According to r2SCAN+rVV10, the etch step CHF3(g) → CHF2 (on 1 As) + F (on 1 Ga) (CHF3 breaking its C-F bond) on clean (110) facet of In0.5Ga0.5As (cell area 1.46 nm²) (remark: the alloy is an ordered stand-in) has a F-C distance at the transition state (a bond that the reaction breaks) of 1.95 Å and a lower bound on the transition state's imaginary frequency of 525 cm-1.